First-principles data

| Compound | Space group | Theory | Remark | Result |
|---|---|---|---|---|
| Zr2NbN3 | I4/mmm | PBE | - | density of states within about 0.2 eV of the Fermi energy 0.404 states/eV per atom |
| trigonal CSi3O8 | P3 | SevenNet-l3i5 (machine-learned potential) | - | formation energy from the elements -2.26 eV per atom |
| tetragonal Pb2SbI | P4/mmm | PET-MAD-S 1.6 (machine-learned potential) | without LO-TO splitting | ω_max(Γ) 101 cm-1 |
| monoclinic MoTaGe2Si2 | Cm | PET-OMAD-S (machine-learned potential) | without LO-TO splitting | ω_max(Γ) 351 cm-1 |